Calculated properties

* Cu2ThP2 in P-3m1, face: (0 0 1): r2SCAN meta-GGA area-averaged γ of the equilibrium crystal shape (ECS) 0.69 J/m2, percentage of total facet area from the dominant form in the equilibrium morphology 79 %, flatness of the equilibrium crystal habit 1.19, crystal elongation from the Wulff construction 1, ECS sphericity 0.84, formation energy at a particle size of 5 nm -0.765 eV per atom
* PdTl2F4 in P4/mmm: r2SCAN meta-GGA area-averaged γ of the equilibrium crystal shape (ECS) 0.11 J/m2, percentage of total facet area from the dominant form in the equilibrium morphology 51 %, flatness of the equilibrium crystal habit 1, crystal elongation from the Wulff construction 1.14, ECS sphericity 0.89, formation energy at a particle size of 5 nm -1.699 eV per atom
* layered perovskite TiLaNaO4: r2SCAN meta-GGA area-averaged γ of the equilibrium crystal shape (ECS) 0.73 J/m2, percentage of total facet area from the dominant form in the equilibrium morphology 49 %, flatness of the equilibrium crystal habit 2.01, crystal elongation from the Wulff construction 1, ECS sphericity 0.82, formation energy at a particle size of 5 nm -3.153 eV per atom
* PbFCl-type calcium hydride chloride, face: (0 0 1): r2SCAN meta-GGA area-averaged γ of the equilibrium crystal shape (ECS) 0.28 J/m2, percentage of total facet area from the dominant form in the equilibrium morphology 66 %, flatness of the equilibrium crystal habit 4.14, crystal elongation from the Wulff construction 1, formation energy at a particle size of 5 nm -1.697 eV per atom, {001} Wulff area fraction 66 %